r2SCAN+U predicts that Mn₃Ti₅O₁₂ (P1) has a highest magnetic moment on any atom of 4.14 Bohr magnetons, a net magnetization of 0.16 T and an energy change from FM to the most stable non-FM ordering of -22 meV per magnetic atom.
r2SCAN+U gives Fe₂OF₄ (P2/m) a highest magnetic moment on any atom of 3.95 Bohr magnetons and an energy change from FM to the most stable non-FM ordering of -194 meV per magnetic atom.
PBE predicts that Tl₃FeF₆ (R3̄) has a highest magnetic moment on any atom of 3.90 Bohr magnetons, a net magnetization of 0.00 T and an energy change from FM to the most stable non-FM ordering of -5 meV per magnetic atom.
PBE gives CeB3N4 (P-62c) a highest magnetic moment on any atom of 0.65 Bohr magnetons, a net magnetization of 0.00 T and an energy change from FM to the most stable non-FM ordering of -15 meV per magnetic atom.
r²SCAN gives EuBO3 (P212121) a highest magnetic moment on any atom of 5.99 Bohr magnetons, a net magnetization of 1.30 T and an energy change from FM to the most stable non-FM ordering of 5 meV per magnetic atom.
r²SCAN gives RbFeO(SO4) (Pca21) a highest magnetic moment on any atom of 3.49 Bohr magnetons, a net magnetization of 0.00 T and an energy change from FM to the most stable non-FM ordering of -358 meV per magnetic atom.
r2SCAN+rVV10 gives Mn₂BiSb (P3̄m1) a highest magnetic moment on any atom of 4.01 Bohr magnetons, a net magnetization of 0.98 T, an unsigned degree of spin polarisation at E_F of 8 % and an energy change from FM to the most stable non-FM ordering of 36 meV per magnetic atom.
r2SCAN+U predicts that Li₄Co₃O₇ (Cm) has a highest magnetic moment on any atom of 0.72 Bohr magnetons, a net magnetization of 0.00 T and an energy change from FM to the most stable non-FM ordering of 0.0 meV per magnetic atom.
r2SCAN+U gives KCoO₂ (P2₁/c) a highest magnetic moment on any atom of 2.71 Bohr magnetons, a net magnetization of 0.00 T and an energy change from FM to the most stable non-FM ordering of -182 meV per magnetic atom.
r²SCAN gives NiCo₂O₄ (Imma) a highest magnetic moment on any atom of 2.51 Bohr magnetons, a net magnetization of 0.35 T, an unsigned degree of spin polarisation at E_F of 100 % and an energy change from FM to the most stable non-FM ordering of -104 meV per magnetic atom. In the lab, NiCo2O4 (spinel, Fd-3m) shows a saturation moment per atom of 0.214 μB (0 K).
r2SCAN+U predicts that Cs₂AgNiF₆ (I4/mmm) has a highest magnetic moment on any atom of 1.64 Bohr magnetons, a net magnetization of 0.07 T and an energy change from FM to the most stable non-FM ordering of 1.2 meV per magnetic atom.
r2SCAN+rVV10 predicts that LiMnS₂ (I4₁/amd) has a highest magnetic moment on any atom of 3.61 Bohr magnetons, a net magnetization of 0.00 T and an energy change from FM to the most stable non-FM ordering of -61.4 meV per magnetic atom.
r2SCAN+rVV10 gives Na₂TcI₆ (R3̄) a highest magnetic moment on any atom of 2.37 Bohr magnetons, a net magnetization of 0.00 T and an energy change from FM to the most stable non-FM ordering of -8 meV per magnetic atom.
r2SCAN+U gives tetragonal spinel MgMn₂O₄ a highest magnetic moment on any atom of 3.33 Bohr magnetons, a net magnetization of 0.00 T and an energy change from FM to the most stable non-FM ordering of -46.3 meV per magnetic atom. As measured, MgMn2O4 (phase not stated) has a saturation moment per atom of 0.029 μB (4.2 K, approximate).
r2SCAN+U gives BaCo2O3(CO3) (P1) a highest magnetic moment on any atom of 2.61 Bohr magnetons, a net magnetization of 0.00 T and an energy change from FM to the most stable non-FM ordering of -5 meV per magnetic atom.
r²SCAN predicts that TmMnGe (Pnma) (remark: 4f moments left out) has a highest magnetic moment on any atom of 3.80 Bohr magnetons, a net magnetization of 0.00 T, an unsigned degree of spin polarisation at E_F of 0.0 % and an energy change from FM to the most stable non-FM ordering of -78 meV per magnetic atom.
r2SCAN+U predicts that Sr2CoUO6 (P21/c) has a highest magnetic moment on any atom of 2.61 Bohr magnetons, a net magnetization of 0.00 T and an energy change from FM to the most stable non-FM ordering of -1 meV per magnetic atom.
r²SCAN predicts that BiMnO3 (R3c) has a highest magnetic moment on any atom of 3.42 Bohr magnetons, a net magnetization of 0.76 T, an unsigned degree of spin polarisation at E_F of 100 % and an energy change from FM to the most stable non-FM ordering of 42 meV per magnetic atom. When BiMnO3 (monoclinic perovskite, C2) is measured, the ordered moment is 3.2 μB (for Mn, 20 K, neutron powder diffraction). When BiMnO3 (phase not stated) is measured, the saturation moment per atom is 0.72 μB (polycrystal, bulk).
r²SCAN gives Ac3CmBi4 (I4/mmm) a highest magnetic moment on any atom of 6.97 Bohr magnetons, a net magnetization of 0.00 T, an unsigned degree of spin polarisation at E_F of 0.0 % and an energy change from FM to the most stable non-FM ordering of -6 meV per magnetic atom.
r2SCAN+rVV10 gives NaNiF₃ (Pm3̄m) a highest magnetic moment on any atom of 1.66 Bohr magnetons, a net magnetization of 0.00 T and an energy change from FM to the most stable non-FM ordering of -135 meV per magnetic atom. In experiments on NaNiF3 (orthorhombic, Pnma), the ordered moment is 2 μB (for Ni, 4.2 K). In experiments on NaNiF3 (phase not stated), the saturation moment per atom is 0.0118 μB (in a saturating field, 77 K, weak ferromagnetic moment of canted antiferromagnet).
r2SCAN+rVV10 predicts that Mn₂WO₆ (P312) has a highest magnetic moment on any atom of 4.05 Bohr magnetons, a net magnetization of 0.24 T and an energy change from FM to the most stable non-FM ordering of -61 meV per magnetic atom.
r²SCAN predicts that Mg₂ScRuO₆ (P1) has a highest magnetic moment on any atom of 1.55 Bohr magnetons, a net magnetization of 0.00 T and an energy change from FM to the most stable non-FM ordering of -17 meV per magnetic atom.
r²SCAN predicts that Sr2NiSeO6 (Fm-3m) has a highest magnetic moment on any atom of 1.60 Bohr magnetons, a net magnetization of 0.00 T and an energy change from FM to the most stable non-FM ordering of -75 meV per magnetic atom.
r²SCAN predicts that Li₂Mn₃CuP₃ (Pmmn) has a highest magnetic moment on any atom of 3.40 Bohr magnetons, a net magnetization of 0.00 T, an unsigned degree of spin polarisation at E_F of 0.0 % and an energy change from FM to the most stable non-FM ordering of -238 meV per magnetic atom.
r2SCAN+U+rVV10 gives Mn4AsCl5 (C2/m) a highest magnetic moment on any atom of 4.46 Bohr magnetons, a net magnetization of 0.00 T and an energy change from FM to the most stable non-FM ordering of -47 meV per magnetic atom.
r2SCAN+U predicts that K₂CoVO₄(OH) (Cc) has a highest magnetic moment on any atom of 2.48 Bohr magnetons, a net magnetization of 0.00 T and an energy change from FM to the most stable non-FM ordering of -23 meV per magnetic atom.
r²SCAN predicts that CoCl₂ (P4₂/nmc) has a highest magnetic moment on any atom of 2.46 Bohr magnetons, a net magnetization of 0.00 T and an energy change from FM to the most stable non-FM ordering of -38.9 meV per magnetic atom. When CoCl2 (rhombohedral, R-3m) is measured, the ordered moment is 3.1 μB (for Co, neutron diffraction).
r²SCAN predicts that NiCoSe2 (P-4m2) has a highest magnetic moment on any atom of 1.95 Bohr magnetons, a net magnetization of 0.00 T, an unsigned degree of spin polarisation at E_F of 0.0 % and an energy change from FM to the most stable non-FM ordering of -59 meV per magnetic atom.
r²SCAN gives MnFeCrS₄ (Imma) a highest magnetic moment on any atom of 3.93 Bohr magnetons, a net magnetization of 0.27 T, an unsigned degree of spin polarisation at E_F of 100 % and an energy change from FM to the most stable non-FM ordering of -132 meV per magnetic atom.
r2SCAN+U gives Cs₃Ni₂I₇ (I4/mmm) a highest magnetic moment on any atom of 1.52 Bohr magnetons, a net magnetization of 0.00 T and an energy change from FM to the most stable non-FM ordering of -124 meV per magnetic atom.
r2SCAN+U gives Fe₅O₄(BO₃)₂ (P1) a highest magnetic moment on any atom of 3.92 Bohr magnetons, a net magnetization of 0.22 T and an energy change from FM to the most stable non-FM ordering of -181.8 meV per magnetic atom.
r2SCAN+U gives Rb₂MnClF₄ (P4/mmm) a highest magnetic moment on any atom of 3.22 Bohr magnetons, a net magnetization of 0.00 T and an energy change from FM to the most stable non-FM ordering of -77 meV per magnetic atom.